Computed values

Ta3NbC4 (space group Fmmm) by AM05 → D(E) averaged from about 0.4 eV below to about 0.4 eV above EF 0.319 states/eV per atom
KNa2SbBr6 (space group P4/m, #83) by r2SCAN+rVV10 (remark: doubtful: it includes the strain energy of another functional's geometry) → ΔHf -1.37 eV/atom
indium gallium aluminum phosphide (InGaAlP3) (space group Cm, #8), +1.5% biaxial strain in the (100) plane, other dimensions held by r2SCAN meta-GGA → hole effective mass (harmonic mean over directions) 0.247 m0
intermetallic PdNi2 (space group P63/mmc, #194) by PET-OMat-S (machine-learned potential) (remark: without LO-TO splitting) → highest Γ-point phonon frequency 253 1/cm